Calculated properties

[Boltzmann equation in r2SCAN+rVV10] Mg2HgZnS4 (magnesium mercury zinc sulfide) (space group #121): relative coherence contribution to the lattice thermal conductivity at 300 K (BTE, r2SCAN) = 4.00 %, κ_L,max/κ_L,min at 300 K (r2SCAN, BTE) = 1.49, minimum over directions of the lattice thermal conductivity κ_l at 300 K from r2SCAN Boltzmann transport = 2.81 W m⁻¹ K⁻¹, average relative linewidth ⟨Γ/ω⟩ at 300 K from the r2SCAN phonon Boltzmann equation = 2.00 %, average κ_lat (r2SCAN+vdW, 300 K) = 3.74 W m⁻¹ K⁻¹
[r2SCAN+rVV10] Sr2Cu2ThSe5 (strontium copper thorium selenide) (space group #12): magnetic moment = 0.00 μ_B/atom
[DFT (r2SCAN)] BaPdSi3 (space group I4mm): photon-energy span of the hyperbolic band = 0.00 eV, C* value in CIELAB colour space = 3, L* colour parameter = 73, a* (CIE 1976 L*a*b*) = 1, CIELAB yellow-blue coordinate b* = -3, lowest principal plasma energy = 3.64 eV
[r2SCAN+U] Ca2CoTaO6 (calcium cobalt tantalum oxide) (space group #11): density ρ = 5.95 g/cc, ΔE vs. competing phases = 37 meV atom⁻¹